Calculated properties

1. Y3CuZrS7 [P63mc]: PBEsol average high-frequency dielectric constant 8.531, polarization-averaged long-wavelength refractive index 2.921
2. Zn2SnGeO6 [No. 146]: HLE16 average high-frequency dielectric constant 3.633, polarization-averaged long-wavelength refractive index 1.906